DFT results

formula; space group; method; result
AgCNH2S2; I-42d; r2SCAN; "mean net atomic charge of Ag from Bader analysis 0.46 e; mean net atomic charge of C from Bader analysis 0.27 e; mean net atomic charge of N from Bader analysis -1.29 e; mean net atomic charge of H from Bader analysis 0.47 e; mean net atomic charge of S from Bader analysis -0.18 e"
intermetallic WFe5; P4/mmm; r2SCAN; "dNN(Fe–Fe) 2.47 angstrom; W–Fe nearest-neighbor distance 2.58 angstrom"
cesium dysprosium yttrium telluride (Cs3Dy2YTe6); C2/m; r2SCAN+rVV10; ΔEf -1.67 eV/atom
magnesium hafnium phosphide (MgHf3P4); P2/c; r2SCAN; "PDOS(EF) of hafnium 5d orbitals per eV per atom of Hf 0.64; PDOS(EF) of phosphorus 3p orbitals per eV per atom of P 0.11"